Computed values

With r²SCAN, we obtain for AgMgLaCa (P4mm, #99) (remark: metallic, and in good metals electrons carry most of the heat) an electronic thermal conductivity by Wiedemann Franz at 300 K (PBEsol) of 15 W/(m K), a bulk over shear modulus of 1.99, a longitudinal sound speed of 3.67 km/s, a transverse sound speed of 2.01 km/s, a mean sound speed of 2.24 km/s, a Debye temperature of 218 K and a minimum lattice thermal conductivity of 0.46 W/(m K).